We ran ωB97M-V//r2SCAN+rVV10 on gaseous In(C2H5)3 (remark: only r2SCAN+rVV10 has a lab check's verdict) and found that its dimerisation energy per dimer formed, with bound dimers negative is -0.53 eV.
We ran RPBE//r2SCAN+rVV10 on gaseous GaBr3 (remark: only r2SCAN+rVV10 has a lab check's verdict) and found that its dimerisation energy per dimer formed, with bound dimers negative is -0.39 eV.
We ran HSE06-D3(BJ)//r2SCAN+rVV10 on gaseous AlCl3 (remark: only r2SCAN+rVV10 has a lab check's verdict) and found that its dimerisation energy per dimer formed, with bound dimers negative is -1.43 eV.